Crystal; Symmetry; Theory; Formation energy from the elements [eV per atom]; observed
tetragonal cadmium telluride; P42/mnm; HSE06+D3; -0.40; CdTe (F-43m): formation enthalpy = -103 kJ/mol (298 K)
monoclinic KBaMnFeVO5(PO4); C2/m; r²SCAN+U; -2.49; -
monoclinic HfZr2N4; C2/m; r²SCAN; -1.82; -
orthorhombic CaFe3Sn4; Fmmm; r²SCAN; -0.09; -
triclinic Sc2TaS5; P-1; r²SCAN+rVV10; -1.77; -
monoclinic BiNbO3; P21; r²SCAN+rVV10; -2.27; -
rhombohedral MgAl10O16; R3m; r²SCAN; -3.27; -
triclinic zinc pyrovanadate; P-1; r²SCAN; -2.21; -
monoclinic AlBSF4; P21; r²SCAN+rVV10; -2.88; -
distorted 1T-niobium ditelluride; -; r²SCAN+rVV10; -0.55; -
triclinic Cu5NbO4; P-1; r²SCAN; -1.20; -
monoclinic SrTiInSi2; P21/m; r²SCAN; -0.54; -